Within PBE, HfTi₂VO₈ (Cm, monoclinic) (remark: doubtful: the gap is so narrow that the bands may be inverted) is found to have a mean electron effective mass of 1.59 m_e. Within GW (G₀W₀@PBE), PbTiO₃ (Amm2, orthorhombic) is found to have a calculated smallest direct gap of 3.968 eV. Within PBE, hcp Ag (P6₃/mmc, hexagonal) (under uniaxial strain of +1% in the [0001] direction, other dimensions fixed) is found to have a density of states within about 0.2 eV of the Fermi level of 0.295 states/eV per atom, an energy relative to the unstrained cell of 0.680 meV/atom and a uniaxial stress, positive in tension of 1.464 GPa. TaNbGe₂Si₂ (Cm, monoclinic) was studied in PBEsol, where its mean distance from the Nb site to its 10 nearest neighbours equals 2.727 Å.